Simulation summary

compound & system & method & remark & valence band maximum below the vacuum level [eV] \\
\hline
SnO2 & sheet & HSE06@PBE & - & 9.66 \\
GaTe & freestanding sheet & PBEsol & - & 5.34 \\
SbI3 & sheet & PBE & - & 6.25 \\
Pb2TeSe & sheet & PBE & doubtful & 4.41 \\
HSnPSe3 & freestanding sheet & PBEsol & - & 5.30 \\
Hf2SnS3Se3 & freestanding sheet, +3% biaxial strain in its plane & PBE & - & 6.19 \\
HfZrSe6 & sheet, +2% biaxial strain in its plane & PBE & doubtful & 5.27 \\
GeBi2Te4 & freestanding sheet, +2% biaxial strain in its plane & PBE & - & 5.25 \\